Simulation summary

[r2SCAN] Sr2Pd2Al (Fdd2), (010) surface plane, outermost layer Al, subsurface Sr and, on the other side, outermost layer Sr, subsurface Pd: mean surface energy = 0.96 J/m², mean tensile surface stress averaged over directions = 1.0 N/m
[r2SCAN] Fe3NiAl4 (P4/mmm), (104) surface plane, outermost layer Fe3NiAl4, subsurface Fe3NiAl4: moment within spheres of topmost atoms (Fe) = 2.67 μB